Simulation summary

Formula	Space group	System	Method	Remark	Effective mass of electrons [m_0]
C3H9IPb	P21/m	-	r²SCAN+D3(BJ)	doubtful	0.69
monoclinic SnTeS4	#10	+4.5% shear strain between [100] and [010]	GLLB-SC	-	0.50
trigonal LaSiNbO6	#163	-	TM	-	1.38
rhombohedral Sn3PtS7Te	#160	+1% uniaxial strain along [0001]	HLE17	doubtful	0.60